Computed values

4H-silicon carbide, H at an interstitial site (H_i), 4H polytype, charge +1, Cs symmetry, atom: the defect's H, with 1 C as neighbours by r²SCAN → highest single-atom vibrational wavenumber with all other atoms frozen 2663 cm^-1, Einstein wavenumber along the intermediate principal axis (all other atoms fixed) 846 cm^-1, lowest principal Einstein frequency of the atom with the rest of the lattice held fixed 665 cm^-1
α-quartz SiO2 (P3221), C on O's site next to S on O's site, charge +1, C1 symmetry, atom: the defect's C, with 1 S and 2 Si as neighbours by r²SCAN → highest single-atom vibrational wavenumber with all other atoms frozen 900 cm^-1, Einstein wavenumber along the intermediate principal axis (all other atoms fixed) 729 cm^-1, lowest principal Einstein frequency of the atom with the rest of the lattice held fixed 397 cm^-1
silicon (Si), defect pair of interstitial Si and Ge at a substitutional site (Si_i–Ge_Si), charge 0, Cs symmetry, atom: the defect's Si, with 4 Si and 1 Ge as neighbours by RPBE at r²SCAN's lattice → highest local vibrational mode (LVM) frequency with only this atom allowed to move (64-site supercell, single-k-point sampling) 362 cm^-1
monoclinic zirconium dioxide (P2_1/c, #14), interstitial O (O_i), charge 0, at a 3-fold site of O, C1 symmetry, atom: the defect's O, with 1 O and 3 Zr as neighbours by r²SCAN → highest single-atom vibrational wavenumber with all other atoms frozen 680 cm^-1, Einstein wavenumber along the intermediate principal axis (all other atoms fixed) 410 cm^-1, lowest principal Einstein frequency of the atom with the rest of the lattice held fixed 283 cm^-1
alpha-aluminum oxide, defect pair of H at an interstitial site and a Ge dopant on an Al site (H_i–Ge_Al), charge -1, C3 symmetry, atom: the defect's H, with 1 Ge and 1 Al as neighbours by r²SCAN → highest single-atom vibrational wavenumber with all other atoms frozen 2556 cm^-1, Einstein wavenumber along the intermediate principal axis (all other atoms fixed) 1162 cm^-1, lowest principal Einstein frequency of the atom with the rest of the lattice held fixed 1160 cm^-1
monoclinic hafnia (P2_1/c, #14), defect pair of a vacant O site and a Si dopant on a Hf site (Va_O–Si_Hf), charge 0, at a 3-fold site of O, C1 symmetry, atom: the defect's Si, with 3 O as neighbours by r²SCAN → highest single-atom vibrational wavenumber with all other atoms frozen 489 cm^-1, Einstein wavenumber along the intermediate principal axis (all other atoms fixed) 433 cm^-1, lowest principal Einstein frequency of the atom with the rest of the lattice held fixed 379 cm^-1
β-silicon nitride (P6_3/m, #176), defect pair of a P dopant on a Si site and a Hf dopant on a Si site (P_Si–Hf_Si), charge +1, C1 but nearly Cs symmetry, atom: the defect's P, with 4 N as neighbours by PBEsol at r²SCAN's lattice → highest single-atom vibrational wavenumber with all other atoms frozen 660 cm^-1
gallium(III) nitride (GaN), defect pair of H at an interstitial site and a F dopant on a N site (H_i–F_N), charge +1, C1 symmetry, atom: the defect's H, with 2 Ga and 1 F as neighbours by r²SCAN → highest single-atom vibrational wavenumber with all other atoms frozen 1882 cm^-1, Einstein wavenumber along the intermediate principal axis (all other atoms fixed) 1020 cm^-1, lowest principal Einstein frequency of the atom with the rest of the lattice held fixed 754 cm^-1
HZO (HfZrO4) (Pc, #7), defect pair of H at an interstitial site and a C dopant on an O site (H_i–C_O), polar orthorhombic phase, Hf and Zr in alternate (001) planes, charge -1, at a 4-fold site of O, C1 symmetry, atom: the defect's H, with 1 C, 1 Hf and 2 Zr as neighbours by r²SCAN → highest single-atom vibrational wavenumber with all other atoms frozen 2859 cm^-1, Einstein wavenumber along the intermediate principal axis (all other atoms fixed) 1008 cm^-1, lowest principal Einstein frequency of the atom with the rest of the lattice held fixed 726 cm^-1
bixbyite indium(III) oxide (Ia-3, #206), defect pair of H at an interstitial site and a C dopant on an O site (H_i–C_O), charge +1, C1 symmetry, atom: the defect's C, with 1 H, 1 O and 2 In as neighbours by r²SCAN → highest single-atom vibrational wavenumber with all other atoms frozen 879 cm^-1, Einstein wavenumber along the intermediate principal axis (all other atoms fixed) 674 cm^-1, lowest principal Einstein frequency of the atom with the rest of the lattice held fixed 629 cm^-1